Crystal & Case & Method & Remark & Result \\
\hline
Ru(0001), with a quarter layer of O in hcp hollows (2×2) & C atom (bonded to H and 2 C; one of 3 alike) of intact adsorbed MgCp2, coverage 0.99 per nm² & r²SCAN on r²SCAN+rVV10 geometries & partly dissociated, with a bond stretched by over 18% & ground-state Bader charge of C -0.07 e; Bader charge on core-ionised C, counting the hole's positive charge -1.24 e; ΔN_Bader of the adsorbate (core-hole state minus ground state, overestimates charge transfer) 0.56; peak-to-peak variation of the initial-state carbon 1s shift among like atoms 0.36 eV \\
bare α-Al2O3(0001) & C atom (bonded to H and 2 C; one of 5 alike) of intact adsorbed MgCp2, coverage 0.73 per nm² & r²SCAN on r²SCAN+rVV10 geometries & partly dissociated, with a bond stretched by over 18% & ground-state Bader charge of C -0.06 e; Bader charge on core-ionised C, counting the hole's positive charge -1.22 e; ΔN_Bader of the adsorbate (core-hole state minus ground state, overestimates charge transfer) 0.11; peak-to-peak variation of the initial-state carbon 1s shift among like atoms 0.48 eV \\
InGaZnO4 (amorphous, bare surface) & C atom (bonded to O and Co) of intact adsorbed CoCp(CO)2, coverage 0.86 per nm² & r²SCAN on r²SCAN+rVV10 geometries & one small patch, and a learned potential made the glass; a bond of the surface opens & ground-state Bader charge of C 0.99 e \\
bare m-HfO2(-111) surface & C atom (bonded to 3 H and In; C-In 2.18 Å) of intact adsorbed InMe3, coverage 0.76 per nm² & r²SCAN on r²SCAN+rVV10 geometries & - & ground-state Bader charge of C -0.41 e; Bader charge on core-ionised C, counting the hole's positive charge -1.20 e; ΔN_Bader of the adsorbate (core-hole state minus ground state, overestimates charge transfer) 0.13 \\